Within HSE06, ordered Ba0.5Sr1.5Cu(110) (space group C2/m, monoclinic) (slab thickness = 12.5 Å) is found to have a work function of 2.55 eV.

A two-dimensional structure of SnW2TaS8 (space group Cm, monoclinic) (2 layers thick) was studied in rVV10, where its work function equals 5.95 eV.

Within r2SCAN, CuCo2Ti2(100) (space group P4/mbm, tetragonal) (slab thickness = 13.3 Å) is found to have a work function of 3.84 eV.

Ni3Sb2As2(010) (space group P21/c, monoclinic) (slab thickness = 6.4 Å) was studied in HSE06, where its work function equals 4.83 eV.

PdMg2(101) (space group I4/mcm, tetragonal) (slab thickness = 6.3 Å) was studied in HSE06, where its work function equals 3.83 eV.

Zr3Hf2C2N3(110) (space group I4/mmm, tetragonal) (slab thickness = 9.2 Å) was studied in r2SCAN, where its work function equals 2.53 eV.

Within PBEsol, WTi(110) (space group Cmme, orthorhombic) (slab thickness = 3.9 Å) is found to have a work function of 4.03 eV.

A (100)-oriented film of AlPt2MgCa (~10 Å thick) was studied in HSE06, where its work function equals 3.68 eV.

In2Au2La(100) (space group I4/mmm, tetragonal) (slab thickness = 8.7 Å) was studied in r2SCAN, where its work function equals 4.06 eV.

Within mBEEF, a (11-20)-oriented film of Al2AgAu2Sr (~9 Å thick, outermost Ag replaced by Li) is found to have a work function of 4.01 eV.

A (101) film of WGe2 (about 12 Å thick) was studied in MVS, where its work function equals 5.08 eV.

Within PBEsol, Bi2Ba4O(100) (space group I4mm, tetragonal) (slab thickness = 7.8 Å) is found to have a work function of 2.73 eV.

Nb2ScB6(10-10) (space group P6/mmm, hexagonal) (slab thickness = 18.6 Å) was studied in LDA, where its work function equals 5.11 eV.

Within PBEsol, gamma-CuBe(110) (slab thickness = 20.7 Å) is found to have a work function of 5.15 eV.

Within HSEsol, Nb substituting for Ta in a sheet of TaSe2 (1 in 12) (remark: doubtful: this k-mesh is coarse for a metal) is found to have a work function of 5.64 eV.

Within PBEsol, the (10-10) surface of Ca2Pd6Sb3 (space group P-62m) (19.7 Å film) is found to have a work function of 3.82 eV.